DFT results

compound  symmetry  functional  result
MoSb3  Cmce  r²SCAN+D4  formation energy 0.02 eV per atom
MgCs2Te2  P4_2/mcm  r²SCAN+rVV10  density 4.14 g/cm³; energy above competing phases 36 meV/atom; cohesive energy 2.93 eV/atom